MgAu8Al2 in C2/m, (110) surface, 7.7 Å film
functional: SCAN+rVV10
electron work function: 5.10 eV

CaMn2NAs in Cmcm
functional: MS0
largest atomic spin magnetic moment: 3.648 μ_B

Sr2CaNbO6 in P21/c, V_O^× center (site 2 of 3), 40-site supercell, all Δμ = 0 relative to the elemental phases
functional: DFT-HSE06
remark: doubtful: it includes the strain energy of another functional's geometry
formation energy E_f: -2.35 eV

zircon-type LuVO4 in I41/amd, (100) surface, 10.5 Å film
functional: r2SCAN+D3(BJ)-ATM
remark: doubtful: it includes the strain energy of another functional's geometry
specific surface energy: 0.80 J/m^2

Nb4Mo3Cr in P4/mmm, vanadium atom occupying a niobium lattice site (8-fold site), 1/16 substitution
functional: optB88-vdW
DOS within ~0.4 eV of EF: 0.800 states/eV per atom

TaCo2Al in Fm-3m, Mn substituting for Co, 1 in 16
functional: r2SCAN+rVV10
remark: doubtful
DOS within ~0.4 eV of EF: 0.234 states/eV per atom
spin polarization near the Fermi level: 95.73 %
total spin magnetic moment of the cell: 14 μ_B
largest atomic spin magnetic moment: 1.244 μ_B

RbKMg2Sb2 in P4mm
functional: WC
volume per atom: 32.7 Å³ per atom

Zr7In in Fm-3m, neutral Zr interstitial, 32-atom cell, In-rich
functional: OFR2
remark: doubtful: it includes the strain energy of another functional's geometry
formation energy E_f: 2.87 eV